## Cs2PbO3 [Cmcm]
DFT-r2SCAN results
high-frequency dielectric constant: 3.70
lowest optical phonon frequency at Γ: 15 cm-1
frequency of the highest optical mode at the Γ point (LO–TO splitting included): 602 cm-1

## Zr2WO6F2 [Cmm2]
DFT-r2SCAN results
high-frequency dielectric constant: 4.24